formula  case  method  remark  result
film of stannite Ag2ZnSnS4 (001) on tetragonal Si3Ge (110) [diamond structure (100)]  -  r2SCAN+rVV10  -  shortest interatomic distance across the interface 2.16 angstrom; interfacial dipole shift -0.29 eV
HfSiO4 (101) with an Al3Sc (111) overlayer  -  r2SCAN+rVV10  this method failed its lab check  work of separation W_sep 1.03 J/m^2; effective work of adhesion min(W_sep, 2γ_metal) 1.03 J/m^2; contact angle 108 °
Al_Si at the Y3Si5(0001)/Si(111) interface  1.3×10¹⁴ atoms/cm²  HSE06  an idealized interface; the same calculation in r2SCAN failed its lab check  E(Si site, interior of Si) − E(main interface site) 1.08 eV; energy change on moving the impurity from the main interface site to a substitutional site in the third atomic layer of Si 0.46 eV; energy for Si-site substitution in the second atomic layer of Si with respect to the main interfacial site 0.00 eV; solute energy relative to the main interface site (substituted for Si, second atomic layer on the Y3Si5 side) 0.11 eV; ΔE (substituting for Si in bulk Y3Si5, relative to the main interface site) -0.04 eV
substitutional P on the Si site at the C49-TiSi2(131)/Si(111) interface  1.3×10¹⁴ atoms/cm²  HSE06  an idealized interface; the same calculation in r2SCAN failed its lab check  change in electron barrier height upon doping -0.22 eV
tetragonal InPS4 (100) deposited on hexagonal InN (11-20)  -  r2SCAN+rVV10 with HSE06 band edges  -  VBO (InPS4 relative to InN) -0.18 eV; CBO (InPS4 relative to InN) 2.60 eV
largely disordered AlCu–a-HfSiO4 interface, interfacial oxygen 4.5 nm⁻²  -  r²SCAN  a learned potential made the glass  metal work function after separation from the dielectric 4.867 eV
P substituting for Si at the Si(111)/SiO2 interface (abrupt model)  0.65×10¹⁴ atoms/cm²  r²SCAN  includes band bending; an idealized interface; this method failed its lab check  electron potential energy step due to the dopant, SiO2 side minus Si side -0.53 eV
ZrN (001) with a Ba (110) overlayer  -  r2SCAN+rVV10  -  work of separation W_sep 0.88 J/m^2; effective work of adhesion min(W_sep, 2γ_metal) 0.80 J/m^2; contact angle 0 °; interfacial distance 2.98 angstrom
Pb on a BeTe (110) substrate  -  r2SCAN with HSE06 band edges  this method failed a lab check: a barrier's change between two contacts on one III–V crystal; this method failed a lab check: a barrier's change between two nitrides or other such compounds on Si or Ge  electron barrier height 1.74 eV; hole barrier height 0.67 eV
film of tetragonal ZnSiAs2 (100) on cubic CuBr (100), coincidence cell 2  -  r2SCAN+rVV10  -  shortest interatomic distance across the interface 2.28 angstrom
largely disordered La3Zr–a-HfSiO4 interface  -  r2SCAN with HSE06 band edges  a learned potential made the glass; doubtful  hole barrier height 4.996 eV
film of rhombohedral Bi3Se4 (0001) on monoclinic Bi2Se3O10 (110)  -  r2SCAN+rVV10  this method failed a lab check: work of separation  work of separation W_sep 0.17 J/m^2
film of cubic ScSb (100) on hexagonal WB2 (10-12)  -  r2SCAN+rVV10  -  work of separation W_sep 2.06 J/m^2; shortest interatomic distance across the interface 2.38 angstrom; work function difference (ScSb minus WB2) -0.50 eV
NbB on a GaN (000-1) substrate  -  r2SCAN with HSE06 band edges  this method failed its lab check  electron barrier height 0.16 eV; hole barrier height 3.00 eV
crystalline Ti3HfN4–a-HfSiO4 interface, interfacial oxygen 7 nm⁻²  -  r²SCAN  a learned potential made the glass; this method failed its lab check  effective metal work function 5.656 eV
LaSi2 on a N-terminated diamond (110) substrate  -  r²SCAN  -  interface energy E_int 4.20 J/m^2